Computed values

- the gas-phase addition MoO2Br2 + HCHO → Mo(HCOO)(OH)Br2: ωB97X-D3(BJ) d(H–C) of the broken bond in the product 3.49 angstrom, Mayer's bond order for the ruptured hydrogen-carbon bond in the reaction product 0.00, new H–O bond length in the product 0.97 angstrom, BO_Mayer(H–O) of the new bond in the product 0.94, new C–O bond length in the product 1.24 angstrom, BO_Mayer(C–O) of the new bond in the product 1.52
- isolated Mn⁰–Ta⁰ atom pair, projectile: Ta, target: Mn at rest, energy: lab frame, scattering: classical, potential: repulsive part, state: lowest found: scalar-relativistic r2SCAN (remark: not checked against measurements) cross-section for nuclear stopping at an energy of 429 eV 579 eV Å², cross-section for nuclear stopping at an energy of 1288 eV 1170 eV Å², cross-section for nuclear stopping at an energy of 4294 eV 2310 eV Å², cross-section for nuclear stopping at an energy of 12881 eV 3830 eV Å²
- otherwise H-covered 4H-SiC(000-1) with bilayer steps, reaction Al(CH3)3(g) → Al(CH3)2* + CH3* (dissociative adsorption; Al(CH3)2 goes to the C atom and CH3 to the Si atom) at an atom of a step's edge and a top atom bonded to it (bare Si and bare C), 2.62 nm² cell: r2SCAN+rVV10 (remark: not checked against measurements) precursor-state adsorption energy before reaction (negative = bound) -1.67 eV, E_rxn (product vs. separated reactants) -3.28 eV
- hydroxylated α-Al2O3(0001), with 15.3 bridging OH per nm², Al atom (in C2H5Al; bonded to C, and to 3 O of the surface) of the adsorbed product of the step O-H* + O-AlEt2* → (O)2AlEt* + C2H6 (earlier: AlEt3 monomer binds at O-H and loses Et as C2H6), coverage 0.73 per nm²: HSE06 ΔSCF on r2SCAN+rVV10 geometries (remark: its lab check passed, but had no case like this; the product may have lower forms) ΔEB(Al 2p3/2) relative to the substrate line -0.18 eV
- H-loss channel forming Sn(NH2)⁻ in DEA to gaseous SnH(NH2): B2GP-PLYP-D3(BJ)//ωB97X-D3(BJ) (remark: not checked against measurements) 0 K thermochemical threshold energy 2.10 eV
- Ge substituting for one Si atom at a depth of 3.1 Å in Si-terminated PtSi(011), axis convention b < a < c: rev-vdW-DF2 (remark: this method missed its lab check on pure metals) reaction energy ΔE for host + Ge(s) → Ge-substituted host + Si(s) 0.57 eV, segregation energy relative to the equivalent site 5.1 Å below the surface (negative if this site is favored) 0.10 eV
- cubic boron arsenide (space group F-43m), Fe_B defect, +1 charge state, 1 × 10²⁰ defects per cm³, excluding phonon scattering by free carriers: HSE06 (partly with r2SCAN force constants) + T-matrix and Boltzmann transport (remark: the same calculation in r2SCAN missed its lab check on dopants that give free carriers; from a small supercell, whose images affect the defect strongly) average phonon-defect scattering rate at 1.5 THz due to force-constant changes only 0.22 ns⁻¹, average phonon-defect scattering rate at 2 THz due to force-constant changes only 0.72 ns⁻¹, average phonon-defect scattering rate at 3 THz due to force-constant changes only 4.5 ns⁻¹, average phonon-defect scattering rate at 4 THz due to force-constant changes only 86 ns⁻¹, average phonon-defect scattering rate at 6 THz due to force-constant changes only 61 ns⁻¹, average phonon-defect scattering rate at 8 THz due to force-constant changes only 30 ns⁻¹
- dissociation of adsorbed CH2CH into adsorbed C2H2 and H on the Al/Ir-terminated IrAl(110) surface: rev-vdW-DF2 (remark: not checked against measurements) energy of reaction with all species adsorbed separately -0.55 eV
- Hf0.5Zr0.5O2 (polar orthorhombic Pca2₁) doped with Ba on 3.12% of the cation sublattice and charge-balanced by vacancies on 1.56% of O sites, single-domain (001) epitaxial film at -2% in-plane biaxial strain, single Zr16Hf15BaO63 SQS, 1 ∥ long axis, 3 ∥ polarization defined relative to the fluorite phase: LDA (remark: not checked against measurements) elastic modulus C44 91 GPa, elastic modulus C55 98 GPa, elastic modulus C66 137 GPa
- a-InZnO (In:Zn = 1:1), O atom (bonded to 3 In; 3.65 Å from the defect) at an O vacancy (charge +2; the missing O was bonded to 4 In; nearest metals In at 2.1 Å, In at 2.3 Å, In at 2.6 Å, In at 2.7 Å and Zn at 3.0 Å): r2SCAN (remark: not checked against measurements; a learned potential made the glass; includes a lasting rearrangement of the glass; without the cell's charged background, about 0.2 eV higher per unit of positive charge; with the core hole its sign may differ) initial-state oxygen 1s core-electron binding energy minus its mean value in the film without defects -0.09 eV, initial-state O 1s core-level binding energy shift relative to the same atom in the defect-free structure -0.05 eV
- zircon (ZrSiO4), V_Si defect, energetically preferred configuration in each charge state: DD-r2SCAN (remark: not checked against measurements) relaxation volume ΔV_rel of the -4 charge state, Fermi energy at the valence band edge 14.2 Å3, relaxation volume in charge state -4 with the Fermi level at the conduction band minimum -3.0 Å3, biaxial strain coefficient of the formation energy ((001) plane, tensile strain positive) in charge state -4, Fermi energy at the valence-band maximum -169 meV/%, dE_f/dε (uniaxial stress ∥ [100], tensile ε > 0, q = -4, EF = E_VBM) -80 meV/%
- bare Si(100), with buckled dimers (p(2×2)), Si atom (bonded to 4 I) of intact adsorbed SiI4, coverage 0.85 per nm²: r2SCAN+rVV10 (remark: at best metastable, as a reacted form is lower) smallest bonded Si–I distance 2.44 angstrom, Si-I bond length (max) 2.55 angstrom, height h above the top non-H atom of the adsorbate-free slab 3.1 angstrom
- bond cleavage in gaseous RuOI⁻ yielding RuO⁻ and a neutral I atom: ωB97M-V//ωB97X-D3(BJ) (remark: not checked against measurements) dissociation energy at 0 K 3.80 eV
- MgPd5P (space group P4/mmm), (100) single crystal, transport along [010], fully diffuse surface scattering (p = 0): r2SCAN + a Boltzmann size-effect model (remark: not checked against measurements; its bulk resistivity comes from a calculation that missed its lab check) ρ_film (5 nm, 295 K) 27.3 μΩ cm, ρ_film (10 nm, 295 K) 20.5 μΩ cm, ρ_film (20 nm, 295 K) 16.7 μΩ cm
- gaseous CrO3, name: chromium trioxide: B2GP-PLYP-D3(BJ)//ωB97X-D3(BJ) (remark: this method's mean absolute error is over its lab check's limit; the double hybrid and the other functionals disagree; spin-contaminated; an electronic state is unsure) adiabatic ionization energy 14.86 eV
- clean Cu(111), reaction AcOH → OAc* + H* (by O-H scission; AcOH = acetic acid), simulation cell cross-section 0.88 nm²: RPBE//r2SCAN+rVV10 (remark: not checked against measurements) final-state energy with products adsorbed, relative to reactants at infinite separation 0.12 eV
- CH3CN adsorbed on the Mo (110) facet: r2SCAN+rVV10//rev-vdW-DF2 (remark: the same calculation in rev-vdW-DF2 missed its lab check) ΔE_ads (negative for stable adsorption) -3.49 eV, energy of formation from CH4(g), NH3(g) and H2(g) 0.34 eV
- one Kr atom on free-standing pristine hexagonal bilayer SiO2: transition-state theory on r2SCAN+rVV10 (remark: not checked against measurements; rough, by a factor of ten or more; no tunnelling) per-pore rate of crossing the membrane barrier as log₁₀(r/s⁻¹), from the free gas at 25 °C and 1 bar -24.9, log10(prefactor/s⁻¹) for single-pore barrier crossing from the gas (p = 1 bar, T = 25 °C) 5.3, per-pore rate of crossing the membrane barrier as log₁₀(r/s⁻¹), from the free gas at 400 °C and 1 bar -7.9, log10(prefactor/s⁻¹) for single-pore barrier crossing from the gas (p = 1 bar, T = 400 °C) 5.5
- clean W(110), one impact of a neutral 25 eV Ar atom, normal impact, aim point at in-plane distances of 1.57 and 1.69 Å from two outermost-layer W atoms, sample at 0 K, depths referenced to the topmost host atom, negative outward: r2SCAN molecular dynamics (remark: one trajectory, not a mean) projectile depth after 1.2 fs -3.97 angstrom, projectile depth after 7.1 fs -3.32 angstrom, projectile depth after 13 fs -2.67 angstrom, projectile depth after 19.1 fs -2.02 angstrom, projectile depth after 25.4 fs -1.38 angstrom, projectile depth after 33 fs -0.75 angstrom
- aqueous conversion of [Zn(C7H5O2)(H2O)5]⁺ (octahedral, singlet, ligand bound by 1 carboxyl O) to [Zn(C7H5O2)(H2O)4]⁺ (octahedral, singlet, ligand bound by 2 carboxyl O), balanced by liquid water; ligand, in any protonation state: benzoate: ωB97M-V/SMD//B3LYP-D4 with no outer waters (remark: not checked against measurements) Gibbs energy change under standard-state conditions at 25 °C -2.8 kJ mol⁻¹
- regular Si-O bonding site near the all-amorphous interface of HfO2 on SiO2, 1.3 Å into the amorphous SiO2 from interface 1, total charge 0, reaction: Si-O + HF → Si-F + H-O: r2SCAN (remark: one path at one site in one model; an end point may not be fully relaxed; the path dips below its start; not checked against measurements) energy difference between final and initial states, E_f − Ei 1.19 eV
- initially bare Pt(110), after adsorbing 6.9 Cl per nm², reaction Cl(g) → Cl(surface), 0.87 nm² cell: RPBE//r2SCAN+rVV10 (remark: r2SCAN+rVV10 missed its lab check; its electronic state is in doubt; r2SCAN+rVV10's magnetism here may be an artefact) avg. reaction energy, zero to current coverage -2.60 eV
- wurtzite Al0.67Sc0.33N with compensating vacancies on 2.08% of the cation sites and compensating vacancies on 2.08% of the N sites, stress-free, one quasi-random Al31Sc16N47 cell, single domain: LDA d33 45.0 pm/V, d31 -15.1 pm/V, d15 -2.3 pm/V, d33,f (clamped film, along c) 19.69 pm/V
- the gas-phase dissociative electron attachment e⁻ + InBr3(CO) → InBr3⁻ + CO: PBE0-D3(BJ)//ωB97X-D3(BJ) (remark: not checked against measurements) 0 K thermochemical threshold energy -2.14 eV
- amorphous Ga-Zn oxide (Ga:Zn = 2:1), O atom (bonded to 2 Ga and 1 Zn; 3.49 Å from the defect) at interstitial H (charge -1; as a hydroxyl; nearest metals Zn at 2.6 Å, Zn at 2.6 Å, Zn at 2.6 Å, Zn at 2.7 Å and Zn at 2.7 Å): r2SCAN (remark: such values missed their lab check; a learned potential made the glass; metals trap two of the electrons, and in HSE06 such forms are almost never as stable as charge +1; includes a lasting rearrangement of the glass; the sign means little, as η is near 1) electric quadrupole coupling constant C_Q of the O-17 nucleus 4.48 MHz, EFG asymmetry parameter η 0.96
- amorphous SiO2 with 4.1×10¹⁴ OH/cm², reaction [C2H3O2]* + AlMe3 → Me* + [C2H3O2]AlMe2 (AlMe3 = trimethylaluminium) at a full inhibitor layer of acetic acid (bound by AcOH + OH* → C2H3O2* + H2O; 3.4 per nm²), less one molecule per cell,, 1.45 nm² surface unit cell, gas-phase pressure of 10 Pa: transition-state theory on optB88-vdW//r2SCAN+rVV10 (remark: not checked against measurements; from a constrained structure, not a true saddle; one patch of a glass that a learned potential made; the slab has a lower form; with estimated vibrations) lg(r_net / s⁻¹) per site, competing pathways excluded, T = 150 °C -1.2, lg(r_net / s⁻¹) per site, competing pathways excluded, T = 250 °C -1.2, lg(r_net / s⁻¹) per site, competing pathways excluded, T = 350 °C -1.1
- Ru(0001) (bare) versus SiOCH, represented by methylated amorphous SiO2 with 2.8 Si–CH3 and 1.4 OH per nm², initial uptake of (2,4-dimethylpentadienyl)(ethylcyclopentadienyl)ruthenium after the inhibitor acetylacetone (enol) (100 Pa; a full layer wherever it stays), at 10 Pa precursor: transition-state theory on optB88-vdW//r2SCAN+rVV10 (no better than guessing on published processes) (remark: r2SCAN+rVV10 missed its lab check on sticking probabilities; first steps on ideal surfaces, not a film's selectivity; one patch of a glass that a learned potential made; the limits are for a further step that takes 1 s or no time; the slab may have a lower form; this approach missed its lab check on selectivity; uptake on Ru(0001) may be too high; uptake on SiOCH may be too low) lower estimate of log10 of the relative uptake rate, Ru(0001) vs. SiOCH, at T = 150 °C -2.2, upper bound on log10 of the uptake-rate ratio, Ru(0001) to SiOCH, at 150 °C -0.7
- baddeleyite-type hafnium oxide, Si_Hf defect, charge 0, atom: O with 1 Si at 1.71 Å and 3 Hf at 2.35 to 2.77 Å, 1.7 Å from the defect: r2SCAN ΔSCF (remark: such values missed their lab check) oxygen 1s core-electron binding energy minus its value at the same site in the defect-free lattice 0.36 eV, O 1s core-level binding energy shift relative to the average over O sites in the perfect crystal 0.60 eV, initial-state term of ΔEB(O 1s) (defective minus perfect crystal, same site) 0.24 eV, core-hole screening component of the oxygen 1s XPS chemical shift vs. the same crystallographic site in the defect-free crystal 0.12 eV
- polar o-phase (Pca21) Hf0.5Zr0.5O2 (101) film with 8 layers of metal ions and vacuum on both sides, spontaneous polarization along c, Hf and Zr on alternating atomic planes, 2:1 F-for-O exchange, 1 O replaced per 37 Å² of each surface: r2SCAN+rVV10 (remark: not checked against measurements; includes the effect of the field from its faces' net charge; it may have no barrier to the lower form; only metastable) slab excess energy over the bulk crystal and isolated HF and H2O at 0 K, divided by the combined area of both faces 0.756 J m⁻², formation energy relative to bulk monoclinic P21/c and gas-phase HF and H2O at 0 K 255.8 meV per cation, substitution energy per O replaced with 2 F, relative to the clean slab, with HF as reactant and H2O as by-product (negative if exothermic) -3.333 eV, excess energy over the most stable geometry identified for the same slab 30 meV per cation
- amorphous In-Ga-Zn-O (In:Ga:Zn = 3:2:1), O atom (bonded to 3 In and 1 Zn; 3.50 Å from the defect) at interstitial H (charge -1; as a hydroxyl; nearest metals Zn at 2.3 Å, Ga at 2.5 Å, In at 2.7 Å, In at 2.7 Å and In at 2.7 Å): LAK on r2SCAN geometries (remark: such values missed their lab check; a learned potential made the glass; it may ionize in a larger cell; metals trap two of the electrons, and in HSE06 such forms are almost never as stable as charge +1; includes a lasting rearrangement of the glass) electric quadrupole coupling constant C_Q of the O-17 nucleus -0.97 MHz
- intermediate in the aqueous cleavage of the Si-Si bond of Si(OH)3-SiH3 (a cluster model of silicon) by acid hydrolysis with H3O⁺, 3 further explicit waters, etchant at 1 mol/L, associative path; at this point: adduct: B3LYP-D4/C-PCM distance between the central Si and the leaving Si 2.345 angstrom
- Zn,O-codoped wurtzite AlN with 8.33% of the cation sites occupied by Zn and 8.33% of the anion sites by O, fully relaxed Al44Zn4N44O4 supercell, one special quasi-random structure: r2SCAN+rVV10 (remark: this method missed its lab check) high-frequency relative permittivity ε∞ perpendicular to c 4.19, high-frequency dielectric constant parallel to the c axis 4.37